Calculated properties

Calculations on Zn$_{4}$Pb$_{3}$Se$_{3}$Te$_{4}$ [R3m] with HSE06 yield a calculated E$_{gap}$ of 0.4 eV. With r²SCAN, we obtain for PdAu$_{6}$In$_{2}$ [C2/m] a calculated E$_{gap}$ of 0.0 eV. Calculations on BaCdIn [C2/m] with r²SCAN yield an enthalpy of formation of -0.5 eV per atom. With LDA, we obtain for CuF3 [C2/m] (+3% shear strain between [010] and [001]) (remark: doubtful: a missing or small moment may come from starting with too little spin, or none) a net magnetization of 0.0 μB/atom. With r²SCAN, we obtain for Hg3SnS4 [Pm-3m] (on the lattice of Pb3SnS4) a density of states N(E) averaged over approximately E$_{F}$ ± 0.2 eV of 0.200 states/eV per atom. With PBEsol, we obtain for MoMnAs [P$\bar{4}$3m] an average volume per atom of 15 A^3/atom. Calculations on AgIn5 [P4/mmm] with r²SCAN yield an average volume per atom of 24 A^3/atom. With r²SCAN, we obtain for Sc$_{2}$SnSb [Cmcm] a K$_{0}$ of 71 GPa.